Computed values

At the r2SCAN meta-GGA level, Nb substituting for V in rock-salt VC [Fm-3m] (1 in 16) shows an a-axis lattice constant of 4.174 angstrom, an average distance from the dopant site to its 6 nearest neighbors of 2.141 angstrom and a ΔV/V (per-atom volumes) of 1.892 %. According to HSE06 hybrid DFT, an atomically thin sheet of MoSeTe [P3m1, No. 156] (thickness of 2 layers) (remark: doubtful) has an electron affinity of 4.68 eV. According to MACE-MPA-0 (machine-learned potential), MoTiN₂ (112̄0) [P6̄m2, No. 187] (thickness t = 4.3 Å) has a surface formation energy of 2.17 J/m². According to optB88-vdW, the (11-20) surface of TiTaC [P3m1] (10.7 Å film) has an electronic density of states near the Fermi level (within about 0.2 eV) of 0.810 states/eV per atom. According to DFT (PBE), Mg at the In position (MgIn) in a sheet of GaInSSe (on 1 of 9 sublattice sites) (remark: doubtful) has an electron affinity of 5.70 eV. At the PET-OMAD-S (machine-learned potential) level, a neutral vacant Sb site (VSb) (site 2 of 4) in a sheet of Ge₂Sb₄Se₃Te₅ (relative to the pure elements, supercell of 28 atoms) shows a defect formation energy of 0.61 eV. According to DFT (PBE), Ta at the W position (TaW) in a sheet of WCu₂P₂Cl₂ (on 1 of 4 sublattice sites) (remark: doubtful) has an electron affinity of 4.25 eV. According to r2SCAN meta-GGA, TiTaCN [P4/mmm, No. 123] has an electronic density of states near the Fermi level (within about 0.4 eV) of 0.345 states/eV per atom. According to rev-vdW-DF2, an atomically thin sheet of ordered W₀.₅Mo₀.₅Te₂ [Pmn2₁, No. 31] (layer number N = 1) has a ΔEf of -0.08 eV/atom. At the DFT (PBEsol) level, an atomically thin sheet of WTe₂ shows an a-axis lattice constant of 3.495 angstrom, a nearest-neighbor distance averaged over all atoms of 2.711 angstrom, a thickness t measured between outermost atomic centres of 3.621 angstrom and a mean separation ⟨d⟩ between tungsten and its 6 closest neighbors of 2.711 angstrom. At the DFT (PBEsol) level, the (0001) facet of hexagonal diamond (C) (d_slab = 12.5 Å, hydrogen termination) shows an electron affinity of 0.75 eV. According to r2SCAN meta-GGA, a neutral Ca interstitial in CaAgP [P-62m] (27-atom cell) has a theoretical largest spacing between adjacent energy levels near the Fermi level of 0.440 eV and a theoretical E_gap (HOMO-LUMO) of 0.440 eV. According to r2SCAN+D3(BJ), an atomically thin sheet of Zr₂HfSe₆ [R3̄, No. 148] (thickness of 3 layers) has an average electron effective mass of 0.41 m_0. According to PBEsol+D3, Na3Cl2Br [P-6m2] has a theoretical Eg^dir of 3.970 eV. According to PET-MAD-S 1.6 (machine-learned potential), NbTaTiC₃ [P3m1, No. 156] has a ΔEf of -0.86 eV/atom. According to DFT (PBE), a neutral Co-on-S antisite (CoS) (4-fold site) in Co₉S₈ [I4/mmm, No. 139] (calculated in a cell of 34 atoms) has a mean outward displacement of first-shell atoms from the defect site of 0.087 angstrom and a largest host-atom relaxation distance of 0.087 angstrom. At the DFT (PBEsol) level, Ti3Sb [Pm-3n] shows an electronic density of states near the Fermi level (within about 0.4 eV) of 1.528 states/eV per atom. According to LDA+SOC, ordered GeSe₀.₅Te₀.₅ [P2₁/m, No. 11] (remark: doubtful: the gap is so narrow that the bands may be crossed or inverted) has a theoretical band gap of 0.11 eV. At the PET-OMat-S (machine-learned potential) level, a neutral Ta-on-Ru antisite (TaRu) (site 1 of 2) in Ru₂TaScSi₂ [Pmn2₁, No. 31] (relative to the pure elements, supercell of 24 atoms) shows a defect formation energy of 1.58 eV. According to PBE+D3(BJ), SnZrS₄ [P2/m, No. 10] has a minimum optical phonon frequency ω_min at the Γ point (imaginary modes negative) of 38.99 1/cm. At the PBE+D4 level, LiNa₂F₃ (101̄0) [P3̄m1, No. 164] (thickness t = 11.0 Å) (remark: doubtful: it includes the strain energy of another functional's geometry) shows a surface formation energy of 0.72 J/m². According to DFT (PBE), Cl substituting for C in 2H-SiC [P63mc] (1 in 18) has a theoretical largest spacing between adjacent energy levels near the Fermi level of 1.720 eV and a theoretical E_gap (HOMO-LUMO) of 0.000 eV. In the lab, undoped SiC (2H, P63mc) shows a band gap of 3.2 eV. At the r2SCAN meta-GGA level, ordered Ga₀.₅Al₀.₅Bi (112̄0) [P3m1, No. 156] (thickness t = 8.9 Å) shows a surface formation energy of 0.38 J/m². According to DFT (PBEsol), an atomically thin sheet of Ga₂In₂SeS₃ (remark: doubtful) has a VBM depth below vacuum of 6.17 eV.